Simulation summary

* decomposition of surface-bound N(CH3)2 to surface-bound CH3NCH2 and hydrogen adatom on Ir(111): harmonic transition-state theory on rev-vdW-DF2 (remark: this method missed its lab check on barriers) log10 k_fwd (s⁻¹) at 200 °C 9.7, log10 k_fwd (s⁻¹) at 300 °C 10.3, log10 k_fwd (s⁻¹) at 400 °C 10.7, common logarithm of the rate constant of the back reaction in s⁻¹ per site, at 300 °C and unit coverages 5.0
* the reaction AlH* → Al* + H* on Mo(110): harmonic transition-state theory on RPBE//rev-vdW-DF2 log10 k_fwd (s⁻¹) at 200 °C 11.6, log10 k_fwd (s⁻¹) at 300 °C 11.8, log10 k_fwd (s⁻¹) at 400 °C 12.0, common logarithm of the rate constant of the back reaction in s⁻¹ per site, at 300 °C and unit coverages 9.3
* decomposition of surface-bound CHCCHCO to surface-bound CCCHCO and hydrogen adatom on Ru(10-11): harmonic transition-state theory on optB88-vdW//rev-vdW-DF2 (remark: the same calculation in rev-vdW-DF2 missed its lab check on barriers) log10 k_fwd (s⁻¹) at 200 °C 4.2, log10 k_fwd (s⁻¹) at 300 °C 5.8, log10 k_fwd (s⁻¹) at 400 °C 7.0, common logarithm of the rate constant of the back reaction in s⁻¹ per site, at 300 °C and unit coverages 6.4, log10 of the reaction probability per incident gas molecule at 300 °C 0.0
* reaction N2* → 2 N* on Al-terminated θ-CuAl2(001): harmonic transition-state theory on RPBE//rev-vdW-DF2 (remark: the surface itself rearranges; the reactant is unbound in this method, so this means little) log10 k_fwd (s⁻¹) at 200 °C 5.0, log10 k_fwd (s⁻¹) at 300 °C 6.4, log10 k_fwd (s⁻¹) at 400 °C 7.4
* elementary step SiCl2N(CH3)2* + * → N(CH3)2* + SiCl2* on Si-terminated Mo3Si(110): harmonic transition-state theory on optB88-vdW//rev-vdW-DF2 (remark: the same calculation in rev-vdW-DF2 missed its lab check on barriers) log10 k_fwd (s⁻¹) at 200 °C 7.1, log10 k_fwd (s⁻¹) at 300 °C 8.2, log10 k_fwd (s⁻¹) at 400 °C 9.0, common logarithm of the rate constant of the back reaction in s⁻¹ per site, at 300 °C and unit coverages 10.8
* reaction CNH* → NH* + C* on Si-terminated TiSi(210) (axes b < c < a): harmonic transition-state theory on r²SCAN+rVV10//rev-vdW-DF2 (remark: the same calculation in rev-vdW-DF2 missed its lab check on barriers) log10 k_fwd (s⁻¹) at 200 °C 0.5, log10 k_fwd (s⁻¹) at 300 °C 2.7, log10 k_fwd (s⁻¹) at 400 °C 4.3
* cyclo[CH(SiH3)CHCHCHCH]* dissociation to (Cp)* and SiH3* over Si-terminated C49 TiSi2(021) (indexed with a < c < b): harmonic transition-state theory on optB88-vdW//rev-vdW-DF2 (remark: the same calculation in rev-vdW-DF2 missed its lab check on barriers; the barrier may be too low, as DFT didn't follow the whole path) log10 k_fwd (s⁻¹) at 200 °C 3.0, log10 k_fwd (s⁻¹) at 300 °C 4.9, log10 k_fwd (s⁻¹) at 400 °C 6.3, common logarithm of the rate constant of the back reaction in s⁻¹ per site, at 300 °C and unit coverages 1.5, log10 of the reaction probability per incident gas molecule at 300 °C -2.5
* loss of one I atom from adsorbed CoI2 to the Al/Co-terminated CoAl(110) surface, leaving CoI* and I*: harmonic transition-state theory on RPBE//rev-vdW-DF2 log10 k_fwd (s⁻¹) at 200 °C 9.6, log10 k_fwd (s⁻¹) at 300 °C 10.1, log10 k_fwd (s⁻¹) at 400 °C 10.5
* reaction CO* → C* + O* on Rh(111) precovered with 4.0 CHC per nm², cell cross-section 1.01 nm^2: harmonic transition-state theory on optB88-vdW//rev-vdW-DF2 (remark: the same calculation in rev-vdW-DF2 missed its lab check on clean surfaces' barriers; the surface itself rearranges; the barrier may be too high, as the path starts above the reactants' lowest state; the layer rearranges into a higher form than its reference, and a lower one may exist) log10 k_fwd (s⁻¹) at 200 °C -25.3, log10 k_fwd (s⁻¹) at 300 °C -18.7, log10 k_fwd (s⁻¹) at 400 °C -14.1
* the reaction CH2CH* → C2H2* + H* on Al/Ni-terminated NiAl(110): harmonic transition-state theory on rev-vdW-DF2 (remark: this method missed its lab check on barriers) log10 k_fwd (s⁻¹) at 200 °C 8.1, log10 k_fwd (s⁻¹) at 300 °C 9.0, log10 k_fwd (s⁻¹) at 400 °C 9.6, common logarithm of the rate constant of the back reaction in s⁻¹ per site, at 300 °C and unit coverages 5.4